Calculations on Hf–N bond cleavage in Hf(OH)3-NHHf(OH)3 (a cluster model of an oxidized hafnium nitride surface) by HF2⁻ in aqueous solution (3 further explicit waters, etchant at 1 mol/L, a path on which the metal first binds the new group) with ωB97M-V/C-PCM//B3LYP-D4 (remark: this method missed its lab check; the change with temperature is unreliable; rough, as its top isn't a saddle; the metal has fewer neighbors than in many solids, so may react far more easily than its film; the metal may hold too few waters; ωB97M-V's barriers on metals are below measured ones; forms with a further bridge, which can be much lower, were left out) yield a log10 of the Eyring rate per bond in s⁻¹ (80 °C, 1 mol/L of etchant) of 3.3.

With PBE0-D3(BJ) on a saddle from the learned potential OrbMol-v2, we obtain for the gas-phase reaction of RuH2(PF3)3 with SiH2Cl2 giving the oxidative-addition product RuH3(SiHCl2)(PF3)3 (remark: not checked against measurements; DFT didn't confirm this saddle) a transition-state electronic energy relative to the separated reactants (singlet path, step 2 of 2) of -120.4 kJ/mol.

Calculations on a substitutional molybdenum impurity at the zirconium site in monoclinic zirconium oxide (P2_1/c) (charge +1, spin 1/2, about C1 symmetry, nucleus: Mo with 7 O at 1.88 to 2.31 Å, part of the defect and with the most spin) with PBEsol on HSE06 geometries yield a net spin on the atom (in its Voronoi cell) of 0.750 electrons.

Calculations on the band of the Si-N stretch of NH bonded to Ru and Si (one mode per cell) at the reacting site after the step N-H* + Ru(EtCp)(dmpd) → N-Ru(EtCp)* + Hdmpd (dmpd = 2,4-dimethylpentadienyl) on β-Si3N4(0001) surface terminated with 6.0 NH2 and 6.0 NH per nm² (1.5 nm² cell) with r2SCAN+rVV10 (remark: the product may have lower forms) yield a mean length of the stretching bonds of 1.702 Å, a Cartesian force constant between the bond's two atoms (along the bond) of 22.0 eV/Å² and a share of the named motion in the band of 56 %.

Calculations on an ordered monolayer of the phosphonic acid C12H27O3P (R-PO(OH)2 → RPO3H* + H*, R = dodecyl, H* on a surface anion) on bare rutile SnO2(110) (4.66 molecules per nm², 2 per cell) with rev-vdW-DF2 (remark: sensitive to the slab's thickness; not every molecule is bonded to the surface) yield a number of gauche bonds in the tails of 0 per cell, a mean number of bonds to the surface of 1 per molecule and a mean bond length from the molecule's O to the surface's Sn of 2.12 Å.

Calculations on cleavage of hydrogen from surface-bound CH3NH, with CH3N and H both staying adsorbed, on Ni2Al3(10-11) terminated by aluminum with optB88-vdW//rev-vdW-DF2 (remark: not checked against measurements) yield a reaction energy (each species adsorbed separately) of -0.11 eV.

With harmonic transition-state theory on optB88-vdW//rev-vdW-DF2, we obtain for Ta(HF)(NH)* → Ta(NH)* + HF* on the N-terminated ε-TaN(10-11) surface (remark: the same calculation in rev-vdW-DF2 missed its lab check on barriers; freeing the products takes more than this barrier; a reactant or product has no intact minimum; further bonds break past the saddle) a log10 of the forward rate constant in s⁻¹ (200 °C) of 11.5, a log10 of the forward rate constant in s⁻¹ (300 °C) of 11.7 and a log10 of the forward rate constant in s⁻¹ (400 °C) of 11.9.

Calculations on MgZnO2 (Pmc21) with Nb on 12.5% of the Mg sites (2.6×10²¹ cm⁻³) (ordered alloy, periodic array of neutral dopants, at the undoped r2SCAN lattice, no spin-orbit coupling) with HSE06 on r2SCAN geometries (remark: this method missed its lab check) yield a theoretical change in the band gap (undoped host with as many electrons in jellium) of -0.304 eV, a rise of the absorption edge (undoped host with as many electrons in jellium) of 1.417 eV, an optical effective mass (undoped host with as many electrons in jellium) of 0.547 m_e and a unscreened plasma energy (undoped host with as many electrons in jellium) of 2.58 eV.

With LDA + Kubo-Greenwood on PBEsol geometries, we obtain for random substitution of ruthenium by zinc in ruthenium aluminide (Pm-3m) (6.1 per 100 lattice sites, or 12% of the Ru sites, atoms at rest, averaged over directions) a residual resistivity of 41.0 μΩ cm and a residual resistivity per defect concentration of 6.7 μΩ cm per % of sites.

With PBEsol, we obtain for the band of the antisymmetric C-H stretch of CH3 bonded to C (mixed with the antisymmetric C-H stretch of CH3 bonded to N; 3 modes per cell) at the reacting site before the step (O)2Hf(NEtMe)2* + H2O → (O)2Hf(NEtMe)(OH)* + HNEtMe (earlier: Hf(NEtMe)4 binds at O-H and loses NEtMe as HNEtMe, then the grafted group loses NEtMe as HNEtMe to another O-H) on a-SiO2 terminated by OH at an areal density of 4.1 nm⁻² (1.5 nm² cell) (remark: not checked against measurements; one small patch, and a learned potential made the glass; rough, from few k-points) an infrared intensity (per cell, summed over both in-plane directions) of 40 km/mol.

Calculations on Ge_N-doped cubic BN (F-43m) at 3.12% N-site occupancy (2.7×10^21 cm^-3) (periodic array of neutral dopants, at the undoped r2SCAN lattice, site symmetry 3m, no spin-orbit coupling) with LAK on r2SCAN geometries (remark: not checked against measurements; another form is close in energy, and other methods may prefer it) yield a band velocity relative to the undoped band's (corrected for the array's band folding, valence band, at the level that one hole per dopant would reach) of 0.83, a spectral weight kept by the unfolded band (valence band, at the level that one hole per dopant would reach) of 68 %, a share of the band on Ge (valence band, at the level that one hole per dopant would reach) of 1.7 % and a share of the band on the replaced atom before doping (valence band, at the level that one hole per dopant would reach) of 2.6 %.

Calculations on the reaction Ti(cyclo[CCHCHCHCHCH])* → Ti* + cyclo[CCHCHCHCHCH]* on Si/Ti-terminated C54-TiSi2(131) (axes a < b < c) with harmonic transition-state theory on rev-vdW-DF2 (remark: this method missed its lab check on barriers) yield a log10 of the forward rate constant in s⁻¹ (200 °C) of -4.6, a log10 of the forward rate constant in s⁻¹ (300 °C) of -1.5, a log10 of the forward rate constant in s⁻¹ (400 °C) of 0.7 and a log10 of the backward rate constant in s⁻¹ (300 °C, per site at unit coverages) of 5.7.